DFT results

When an O atom (bonded to 1 In and 3 Zn; 3.85 Å from the defect) at interstitial H (charge -1; as a hydroxyl; nearest metals Zn at 2.4 Å, Ga at 2.4 Å, Zn at 2.5 Å, In at 2.7 Å and In at 2.8 Å) in InGaZnO₄ (amorphous) is calculated with DFT (r2SCAN) (remark: not checked against measurements; a learned potential made the glass; metals trap two of the electrons, and in HSE06 such forms are almost never as stable as charge +1; without the cell's charged background, about 0.2 eV higher per unit of positive charge; with the core hole its sign may differ), the O 1s BE shift (initial state only) vs. mean O BE of the defect-free film is 0.09 eV and the initial-state O 1s core-level binding energy shift relative to the same atom in the defect-free structure is 0.07 eV.